Calculated properties

According to DFT-PBEsol, Mo diffusion along the (10-13)[1-210] symmetric tilt grain boundary in hcp Ru (remark: the same calculation in r2SCAN missed its lab check) has a migration barrier of the pair of substitutional Mo and a vacancy on Ru sites (along [1-210]) of 1.29 eV and a migration barrier of the pair of substitutional Mo and a vacancy on Ru sites (along [30-3-2]) of 2.91 eV.